First-principles data

formula, functional, work of separation (WoS) [J/m²], smallest cross-interface atomic separation [Å], interface dipole (ID) [eV]
CaSnF6(01-12) [R-3]/La2Si2O7(001) [P21/c], r2SCAN+rVV10, 1.14, 1.98, 0.11